Simulation summary

SrIr3Zn2 in P6/mmm
functional: SCAN+rVV10
remark: doubtful: it includes the strain energy of another functional's geometry
heat of formation: -0.25 eV/atom

Na3Ag3Bi2 in R-3m
functional: DFT-PBEsol
heat of formation: -0.18 eV/atom

Sn3Ge7C2 in Cm
functional: optB88-vdW
heat of formation: 0.43 eV/atom

Li3UO4 in P2/c
functional: DFT-r2SCAN
remark: doubtful: it includes the strain energy of another functional's geometry
heat of formation: -2.84 eV/atom

W2ZrS5Te in Cm
functional: r²SCAN+D3(BJ)
heat of formation: -1.00 eV/atom

CaZrPb2O6 in F-43m
functional: DFT (LDA)
remark: doubtful: it includes the strain energy of another functional's geometry
heat of formation: -2.25 eV/atom

C8H8BrNTe2 in P21
functional: HSE06+D3(BJ)
remark: doubtful: it includes the strain energy of another functional's geometry
heat of formation: 0.10 eV/atom

Ru6Pt6CuNi3 in Fmm2
functional: DFT-PBEsol
heat of formation: 0.09 eV/atom

Zr4CrS4 in I4/m
functional: MACE-MPA-0 (machine-learned potential)
heat of formation: -1.19 eV/atom

Co4RhAl5 in P4/mmm
functional: MACE-MPA-0 (machine-learned potential)
heat of formation: -0.70 eV/atom

Be4Hg3S6Se in R3m
functional: DFT-r2SCAN
heat of formation: -0.62 eV/atom

MoMn3 in Cmcm
functional: MACE-MPA-0 (machine-learned potential)
heat of formation: 0.06 eV/atom

CaHfN2 in Pmmn
functional: BLYP
heat of formation: -1.78 eV/atom

BiSnPS6 in R3
functional: MACE-MPA-0 (machine-learned potential)
heat of formation: -0.12 eV/atom

YGe2 in C2/m
functional: PET-OMAD-S (machine-learned potential)
heat of formation: -0.62 eV/atom

Ca4N2Se in Cmcm
functional: DFT-r2SCAN
heat of formation: -1.33 eV/atom

C6H2Cl4 in P21/c
functional: PBEsol+D3(BJ)
remark: doubtful: it includes the strain energy of another functional's geometry
heat of formation: -0.11 eV/atom

CaLaRu4Ge4 in P4/mmm
functional: PET-OMat-S (machine-learned potential)
heat of formation: -0.58 eV/atom

ZrHf3SSe7 in Cm
functional: MACE-MPA-0 (machine-learned potential)
remark: doubtful: it includes the strain energy of another functional's geometry
heat of formation: -1.37 eV/atom

SrMgTi2N4 in P4mm
functional: MACE-MPA-0+D3(BJ) (machine-learned potential)
heat of formation: -1.30 eV/atom

YCu2Ga2 in P4/nmm
functional: SevenNet-0 (machine-learned potential)
heat of formation: -0.46 eV/atom

ScAsSeTe2 in R-3m
functional: PET-OMat-S (machine-learned potential)
remark: doubtful: it includes the strain energy of another functional's geometry
heat of formation: -0.69 eV/atom

LaYAl2O6 in Pmma, Pmma order with 67% unlike pairs
functional: DFT-PBEsol
heat of formation: -3.40 eV/atom

Mg3LaZr2 in P4/mmm
functional: BEEF-vdW
heat of formation: 0.06 eV/atom